[WC] tetragonal TiTa3Nb4 (P4/mmm): DOS within ~0.2 eV of E_F = 1.622 states/eV per atom
[r2SCAN] tetragonal CaLa2GeO (P4/mmm): DOS within ~0.2 eV of E_F = 0.816 states/eV per atom, free-carrier plasma energy averaged over all directions = 4.053 eV, intraband plasma energy for polarisation parallel to the basal plane = 4.065 eV, bare c-axis plasma frequency ω_p,c = 4.028 eV, directionally averaged resistivity–mean free path product = 13.23 10⁻¹⁶ Ω m², basal-plane ρλ = 13.04 10⁻¹⁶ Ω m²
[HSE06] trigonal BaGa2Si2 (P-3m1), at the lattice parameters of BaAl2Si2: DOS within ~0.2 eV of E_F = 0.118 states/eV per atom
[LDA] hexagonal Zr2CAs (P6_3/mmc), at the lattice parameters of Ti2CAs: DOS within ~0.2 eV of E_F = 0.445 states/eV per atom
[r2SCAN] hexagonal vanadium nitride (P-62m), at the lattice parameters of TiN: DOS within ~0.2 eV of E_F = 0.355 states/eV per atom
[BLYP] rhombohedral Zr3BN (R-3), at the lattice parameters of Zr3CN: DOS within ~0.2 eV of E_F = 0.704 states/eV per atom
[MS0] orthorhombic Ta3Ru (Immm): DOS within ~0.2 eV of E_F = 0.515 states/eV per atom, average band velocity magnitude at E_F = 5.483 10⁵ m/s
[PBEsol] B2 MnPd (Pm-3m), +2% biaxial strain in the (110) plane, other dimensions held (remark: not the ground state): DOS within ~0.2 eV of E_F = 0.568 states/eV per atom, spin polarisation near the Fermi level = -51.74 %, largest atomic spin magnetic moment = 4.005 μ_B, strain energy = 11.87 meV atom⁻¹, mean in-plane normal stress in the tension-positive convention = 6.222 GPa; vs experimental value: unstrained MnPd (CuAuI type, P4/mmm): ordered moment = 4.4 μB (for Mn, 298 K, neutron diffraction)
[PBEsol] tetragonal Ti2Ni3Al (P4/mmm): DOS within ~0.2 eV of E_F = 1.068 states/eV per atom, C11 = 167.8 GPa, C12 = 173.6 GPa, C13 = 163.8 GPa, C33 = 215.8 GPa, C44 = 74.39 GPa
[LDA] cubic niobium monoxide (Pm-3m), under uniaxial strain of -0.5% in the [111] direction: DOS within ~0.2 eV of E_F = 0.389 states/eV per atom, strain energy = 0.257 meV atom⁻¹, uniaxial stress (+ tensile, − compressive) = -1.458 GPa
[LDA] cubic V6In2N (Fm-3m): DOS within ~0.2 eV of E_F = 0.969 states/eV per atom
[TM] tetragonal Ni5SbTe2 (I4/mmm), at a pressure of 8 GPa: DOS within ~0.2 eV of E_F = 0.675 states/eV per atom
[r2SCAN] cubic Au3Cu (Pm-3m), biaxially strained by -1% in the (110) plane (remark: doubtful: the k-mesh, or the interpolation on it, may be too coarse): DOS within ~0.2 eV of E_F = 0.307 states/eV per atom, average band velocity magnitude at E_F = 9.013 10⁵ m/s
[r2SCAN] Sc3GeSe2 (Immm): DOS within ~0.2 eV of E_F = 0.329 states/eV per atom
[PBEsol] TiAu5 (P-62m), on the lattice of ScAu5 (remark: doubtful: the average over energy may be far from the value at the Fermi level itself, and can even change the other way): DOS within ~0.2 eV of E_F = 0.686 states/eV per atom
[PBEsol] rhombohedral AlB3As4 (R3m), at a pressure of 5 GPa: DOS within ~0.2 eV of E_F = 0.119 states/eV per atom
[HSE06] LaNiCu2 (R3m): DOS within ~0.2 eV of E_F = 0.398 states/eV per atom, average band velocity magnitude at E_F = 4.772 10⁵ m/s
[PBEsol] TaMoN2 (Pmn21): DOS within ~0.2 eV of E_F = 0.521 states/eV per atom, isotropic shear modulus μ (Hill approximation) = 45.97 GPa, Young's modulus (Voigt–Reuss–Hill average) = 130.2 GPa, Voigt-Reuss-Hill Poisson ratio ν_VRH = 0.416, longitudinal sound velocity v_l (polycrystalline) = 5.556 km s⁻¹, transverse sound velocity v_t of the polycrystalline aggregate = 2.106 km s⁻¹
[PBEsol+SOC] orthorhombic AuPt3 (Pmmm), at the lattice parameters of RhPt3: DOS within ~0.2 eV of E_F = 1.126 states/eV per atom, average band velocity magnitude at E_F = 3.301 10⁵ m/s
[optB88-vdW] HfNbSi2C4 (P3m1), -1.5% biaxial strain in the (0001) plane: DOS within ~0.2 eV of E_F = 0.385 states/eV per atom, strain energy = 6.291 meV atom⁻¹, mean in-plane normal stress in the tension-positive convention = -5.237 GPa
[r2SCAN] tetragonal BaAgAl (P4/nmm), at the lattice parameters of BaAgSn: DOS within ~0.2 eV of E_F = 1.018 states/eV per atom, free-carrier plasma energy averaged over all directions = 3.058 eV, intraband plasma energy for polarisation parallel to the basal plane = 3.564 eV, bare c-axis plasma frequency ω_p,c = 1.625 eV, directionally averaged resistivity–mean free path product = 19.20 10⁻¹⁶ Ω m², basal-plane ρλ = 15.17 10⁻¹⁶ Ω m²
[r2SCAN+SOC] VRu2Zn (P4/mmm), at 12 GPa: DOS within ~0.2 eV of E_F = 0.601 states/eV per atom, average band velocity magnitude at E_F = 3.794 10⁵ m/s
[HSE03] monoclinic BaInGe (C2/m): DOS within ~0.2 eV of E_F = 0.120 states/eV per atom
[AM05] tetragonal Pb2Fe2OS2F2 (I4/mmm): DOS within ~0.2 eV of E_F = 0.466 states/eV per atom, spin polarisation near the Fermi level = -55.72 %, largest atomic spin magnetic moment = 3.349 μ_B